DFT results

We ran DD-RSH-CAM on Cl$_{\mathrm{O}}$ in orthorhombic VCa$_{2}$O$_{4}$Cl in Pbcm (Wyckoff position 8e at (0.46, 0.23, 0.62)) and found that its donor level (+1/0) above E$_{v}$ is 3.07 eV, its donor level (+1/0) below E$_{c}$ is 3.73 eV, its acceptor level (0/-1) above E$_{v}$ is 6.01 eV and its acceptor level (0/-1) below E$_{c}$ is 0.79 eV.

We ran r²SCAN on Ag on Zn's site next to S on O's site in wurtzite ZnO in P63mc and found that its transition level (+3/0) above E$_{v}$ is -0.29 eV and its acceptor level (0/-1) above E$_{v}$ is 0.81 eV.

We ran DD-RSH-CAM on Li$_{\mathrm{Mg}}$ in orthorhombic MgCa$_{3}$O$_{4}$ in Cmmm (remark: further charges may be stable) and found that its donor level (+1/0) above E$_{v}$ is 1.31 eV, its donor level (+1/0) below E$_{c}$ is 6.00 eV, its acceptor level (0/-1) above E$_{v}$ is 1.68 eV and its acceptor level (0/-1) below E$_{c}$ is 5.63 eV.

We ran r2SCAN with HSE06 band edges on Ga$_{\mathrm{Zn}}$ in orthorhombic Ga$_{2}$ZnO$_{4}$ in Imma and found that its donor level (+1/0) above E$_{v}$ is 3.34 eV and its donor level (+1/0) below E$_{c}$ is 0.03 eV.